First-principles data

ωB97X-D3(BJ) gives gaseous Hf(NMe2)3(SMe)⁺ (doublet, cation of: tris(dimethylamido)(methanethiolato)hafnium) a Hirshfeld charge on the Hf atom of 0.67 e, a least positive Hirshfeld charge on one dimethylamido ligand of -0.02 e, a most positive Hirshfeld charge on one dimethylamido ligand of 0.40 e, a Hirshfeld charge on the methanethiolato ligand of -0.05 e, a Hirshfeld spin population on the Hf atom of -0.01 and a lowest Hirshfeld spin population on one dimethylamido ligand of 0.00.